DFT results

anatase (TiO2), titanium-site cobalt (CoTi), charge -2, spin 3/2, about C2 symmetry, nucleus: Ti with 6 O at 1.83 to 2.00 Å, 3.76 Å from the atom with the most spin, mean of 2 alike / HSE06 (remark: hardly checked against measurements for such a metal) / ⁴⁷Ti hyperfine matrix eigenvalue with the smallest absolute value 0.04 MHz / ⁴⁷Ti hyperfine matrix eigenvalue with the second-largest absolute value -0.25 MHz / principal titanium-47 hyperfine parameter of greatest magnitude -0.56 MHz / a_iso^core(⁴⁷Ti) 0.32 MHz